Computed values

Compound, Symmetry, System, Theory, Remark, Result
Ba2PbF6, Immm, "(001)-oriented surface, 12.8 Å thick film", HISS, -, calculated band gap 6.3 eV
D022 VAl3, I4/mmm, "Mn substituting for Al (site 2 of 2), 1 in 27", LDA, -, electronic density of states near the Fermi level (within about 0.4 eV) 0.425 states/eV per atom; degree of spin polarisation around EF 2.21 %; total magnetic moment per cell 3.796 Bohr magnetons; maximum atom-resolved spin moment 2.782 Bohr magnetons
YIr4Ge6, I-42m, -, PET-OMat-S (machine-learned potential), -, volume 18 Å³ per atom
Sr4Bi2O, I4/mmm, -, MS-PBEl, -, me* 0.21 m_e
Y6Ge2BiTe3, C2/m, "neutral Bi-on-Ge antisite (BiGe), pure-element reservoirs, 36-atom supercell", r2SCAN, -, E_f 0.3 eV
NbPtPd4, Cmmm, "neutral Pt-on-Nb antisite (PtNb), calculated in a cell of 36 atoms", r2SCAN, "doubtful: the average over energy may be far from the value at the Fermi level itself, and can even change the other way", electronic density of states near the Fermi level (within about 0.4 eV) 0.702 states/eV per atom
Co2NiGa3, P4/mmm, "(110)-oriented surface, 3.9 Å thick film", HISS, -, electronic density of states near the Fermi level (within about 0.2 eV) 0.282 states/eV per atom; degree of spin polarisation around EF -8.54 %; maximum atom-resolved spin moment 1.870 Bohr magnetons
ordered Sc0.25Ga0.25In0.5N, Pm, -, r2SCAN, -, average high-frequency dielectric constant 6.417; directionally averaged long-wavelength refractive index 2.533